We ran DFT-HSE06 on O-deficient site (V_O) with added H close to the a-ZrO2/a-Al2O3 interface (0.6 Å into the amorphous ZrO2 from interface 1) (remark: one site in one model; a lower structure may be missing; the passivant doesn't stay bonded at the defect; a nearby site is lower; a lower state of another sort isn't counted; includes a wider rearrangement of the stack; its depth differs with its charge; not checked against measurements) and found that its binding energy (positive if bound) relative to interstitial H 5.8 Å into the amorphous ZrO2 (Fermi level at the VBM of amorphous ZrO2) is -0.75 eV and its binding energy (positive if bound) relative to interstitial H 5.8 Å into the amorphous ZrO2 (Fermi level at mid-gap of amorphous ZrO2) is -0.75 eV.